Calculated properties

Compound	Space group	System	Functional	Remark	⁵⁵Mn isotropic hyperfine coupling constant [MHz]	Uniaxial hyperfine parameter b of manganese-55 (defined by A∥ = a + 2b) [MHz]
wurtzite GaN	P63mc	Al on Ga's site next to Mn on Ga's site, charge 0, spin 2, about Cs symmetry, nucleus: Mn with 4 N at 1.95 to 2.02 Å, part of the defect and with the most spin	PBEsol on HSE06 geometries	transition-metal guests' couplings missed their lab check; the orbital term is left out, and may be large	-84.5	18.0